Calculated properties

At the DFT-PBEsol level, trigonal NaInW2O8 (sodium indium tungstate) (P-3m1) shows a total (electronic + ionic) dielectric constant of 7.4.